{"compound": "Si", "system": "Siᵢ-As_Si associate, N↑ − N↓ equivalent to 1 μB at q = 0 and 0 μB at q = -1", "method": "HISS", "remark": "it has rearranged away from the named sites; such values missed their lab check", "emission width at 0 K (hole capture at charge -1) [eV]": 0.02}
{"compound": "4H-CSi", "space_group": "P6₃mc, hexagonal", "system": "Vac_Si-S_C associate, hk pair with h on the C sublattice and k on the Si sublattice, net magnetic moment 2 μB when the charge is 0 and 1 μB when it is -1", "method": "HISS", "remark": "the spin is unsure; such values missed their lab check", "emission width at 0 K (electron capture at charge 0) [eV]": 0.43, "emission width at 0 K (hole capture at charge -1) [eV]": 0.43}
{"compound": "monoclinic HfO₂", "system": "Vac_O-C_O associate, 4-fold Hf-coordinated O site (mean distance 2.20 Å) and 3-fold Hf-coordinated O site (mean distance 2.08 Å), total magnetic moment 1 μB for q = +3 and 0 μB for q = +2, metastable configuration for q = +3", "method": "HISS", "remark": "it has rearranged away from the named sites; one charge is never the lowest (negative U); such values missed their lab check", "emission width at 0 K (electron capture at charge +3) [eV]": 0.49}